With DFT (r2SCAN), we obtain for the V_Eu (q = 0) defect in pyrochlore europium stannate (44-atom cell) a DOS near E_F (about ±0.4 eV) of 0.371 states/eV per atom, a spin polarisation near the Fermi level of 87.81 %, a total spin magnetic moment of the cell of 39 μB and a largest atomic spin magnetic moment of 6.035 μB.
With HISS, we obtain for the (100) surface of Sc5SeS5 (C2/m) (16.4 Å film) (remark: doubtful: it includes the strain energy of another functional's geometry) a surface energy γ of 1.5 J/m^2.
With DFT (r2SCAN), we obtain for Fe6CoPt2Ni (No. 99) an E_form of -0.2 eV atom⁻¹.
With DFT-PBEsol, we obtain for a (100) slab of ordered Ga0.5Al0.5P (No. 12) (19.3 Å film) a surface energy γ of 0.5 J/m^2.
With DFT (LDA), we obtain for Mn4Al3Zn (Im-3m) a DOS near E_F (about ±0.4 eV) of 0.885 states/eV per atom, a spin polarisation near the Fermi level of -66.07 %, a largest atomic spin magnetic moment of 1.921 μB, a MAE per atom (> 0 for easy axis) of 0.000 meV/atom, a magnetocrystalline anisotropy energy density (positive for an easy axis) of 0.000 MJ/m³ and a m_L (most magnetic element) of 0.052 μB.
Calculations on the V_Ba (q = 0) defect (16-fold site) in Ba5Al5Si (No. 187) (44-atom cell) with DFT (r2SCAN) yield a DOS near E_F (about ±0.4 eV) of 0.508 states/eV per atom.
With hybrid DFT (HSE06), we obtain for Zr substituting for Fe in L12 FePt3 (Pm-3m) (1 in 8) (remark: not the ground state) a DOS near E_F (about ±0.4 eV) of 0.357 states/eV per atom, a spin polarisation near the Fermi level of -29.99 %, a total spin magnetic moment of the cell of 37.55 μB and a largest atomic spin magnetic moment of 3.874 μB.
With HISS, we obtain for the (100) surface of Sr2ZnPAs (Cmc21) (8.4 Å film) a computed band-gap energy of 1.4 eV.
Calculations on Ag3Sb (No. 59) with GAM yield a DOS near E_F (about ±0.4 eV) of 0.238 states/eV per atom.
With hybrid DFT (HSE06), we obtain for the V_Zr (q = 0) defect (site 1 of 2) in ScZr4Se8 (No. 166) (26-atom cell, from the pure elements) (remark: doubtful: it includes the strain energy of another functional's geometry) an E_form of 1.9 eV.
With r2SCAN+SOC, we obtain for a (001) slab of NdSbTe (No. 129) (9.2 Å film) (remark: doubtful: the cells may be in different spin or electronic states, so their differences needn't come from the stated change) a total magnetic moment per atom of 1.0 μB per atom.
Calculations on the (10-10) surface of Y3Ag2Al (P-3m1) (13.1 Å film) with DFT-PBEsol yield a work function of 3.1 eV.